Calculated properties

compound, symmetry, system, method, remark, result, measured
Mg2Zn2HF7, Cm, -, PET-MAD-S 1.6 (machine-learned potential), -, formation enthalpy -2.86 eV/atom, -
(0001)-oriented Pt2Sn3 surface, P63/mmc, d_slab = 19.5 Å, DFT (PBEsol), -, work function φ 4.00 eV, -
Sn4S7Se, Pm, "sheet, 1 ML", PBE+D3(BJ), -, average distance from each atom to its closest neighbor 2.592 Å; vertical distance between the top and bottom atoms 3.137 Å; unit-cell edge length a 6.376 Å; cell length b 7.368 Å, -
tantalum nitride, -, "(11-20) film, ca. 9 Å thick, outermost tantalum exchanged for tungsten", DFT (PBE), -, density of electronic states g(E) within roughly 0.2 eV on either side of the Fermi level 0.477 states/eV per atom, -
TaNb2N3, Amm2, "W_Ta center, x_W = 11.1%", DFT (PBE), -, unit-cell edge length a 2.885 Å; cell length b 2.955 Å; c-axis length 15.36 Å; average distance from the impurity site to the 6 nearest atoms 2.204 Å; volumetric strain based on volume per atom -0.278 %, -
WPtPd, Imm2, "neutral W_Pd center, 27-atom supercell, -1.2% in-plane biaxial strain, (001)-oriented in the ordered crystal's frame, pure-element reservoirs", DFT (PBEsol), -, E_f 1.13 eV, -
manganese ferrite, I41/amd, -, DFT (r2SCAN), -, highest spin magnetic moment among all atomic sites 4.122 μB, "MnFe2O4 (spinel, Fd-3m): ordered moment 4.6 μB (for Mn, 4.2 K, tetrahedral A-site average, about 81% Mn, rest Fe, neutron diffraction)"
SnGeSSe3, -, "Al substituting for Ge in a sheet, 25% Al", DFT (r2SCAN), doubtful, work function φ 6.18 eV, -